optB88-vdW//rev-vdW-DF2 predicts that splitting of CCHOH* into co-products CHC* and OH* on the (0001) face of ruthenium (remark: not checked against measurements) has a reaction energy (each species adsorbed separately) of -0.47 eV.
rev-vdW-DF2 gives Mo(acac)3* → Mo(acac)2* + acac* on Mo(110) (acac: acetylacetonate) (remark: this method puts whole depositions too far uphill) a reaction energy (each species adsorbed separately) of -1.11 eV.
r2SCAN+rVV10 gives the reaction O-H* + Si3H8 → O-SiH2(SiH3)* + SiH4 on a-SiO2 (4.1 OH/nm²) (1.45 nm² periodic slab model) (remark: not checked against measurements; one patch of a glass that a learned potential made; the slab has a lower form) a reaction energy (from the separated reactants to the adsorbed products) of -1.24 eV, a reaction energy (from the separated reactants to the separated products) of -1.09 eV and a desorption energy of the gaseous product of 0.15 eV.
rev-vdW-DF2 gives Ir(CH2CHCH2)* + O* -> Ir* + CH2CH(CH2)O* on iridium(111) (remark: this method puts whole depositions too far uphill) a reaction energy (each species adsorbed separately) of 0.95 eV.
r2SCAN+rVV10 predicts that the reaction Mo(CO)6 → Mo(CO)5* + CO* at a full inhibitor layer of 2,2,6,6-tetramethyl-3,5-heptanedione (enol) (bound by Hthd → C11H19O2* + ½ H2; 1.3 per nm²), less one molecule per cell, on W(110) (clean surface) (1.48 nm² periodic slab model) (remark: not checked against measurements) has a reaction energy (from the separated reactants to the adsorbed products) of -5.93 eV.